Simulation summary

[DFT (r2SCAN)] ScRu2Al10 (space group Cmcm, No. 63): CIELAB lightness L* = 80, color coordinate a* = 0.00, CIELAB yellow-blue coordinate b* = 2, CIELAB chroma C* = 2
[DFT (r2SCAN)] CaAuGa (space group P-6m2, No. 187): bulk modulus B = 63 GPa
[r2SCAN+U] BaCoCm2O5 (space group Immm, No. 71): 5p orbital population per Ba atom (occupied states) = 5.9, barium 5p band centre (filled states only, valence band top at zero) = -12.41 eV, 3d orbital population per Co atom (occupied states) = 7.2, cobalt 3d band centre (filled states only, valence band top at zero) = -3.01 eV, Cm 6d orbital occupancy per atom = 1.3, occupied Cm 6d band center relative to the VBM = -3.33 eV
[DFT (r2SCAN)] LaRhCuGa2 (space group P4/nmm): CIELAB lightness L* = 81, color coordinate a* = 0.00, CIELAB yellow-blue coordinate b* = 7, CIELAB chroma C* = 7
[r2SCAN+rVV10] FrSH (space group I4/m): nearest-neighbour bond length d(H–S) = 1.35 Å, nearest-neighbour bond length d(Fr–S) = 3.70 Å
[DFT (r2SCAN)] rruffite (Ca2Cu(AsO4)2·2H2O): first-order pressure coefficient of the electronic gap = -47.1 meV/GPa, calculated ∂E_g/∂(ln V) = 3.48 eV, calculated V(∂E_g^dir/∂V) = 3.67 eV, d ln M/d ln V = 0.03, bulk modulus under hydrostatic loading = 73.8 GPa
[r2SCAN+rVV10] beta-HfNI: hole effective mass in the ab plane = 0.60 m0, c-axis hole effective mass = 2.6 m0
[DFT (r2SCAN)] Y2Co3Ga (space group P63/mmc): ⟨q_Bader⟩(Y) = 1.48 e, ⟨q_Bader⟩(Co) = -0.69 e, ⟨q_Bader⟩(Ga) = -0.88 e